Calculated properties

PbSeSn₄Te₄ (Fmm2), bismuth atom occupying a tellurium lattice site (site 2 of 4), 1 out of 12 / DFT (PBE) (remark: doubtful: the k-mesh, or the interpolation on it, may be too coarse) / lattice constant a: 6.290 Å / lattice constant b: 6.420 Å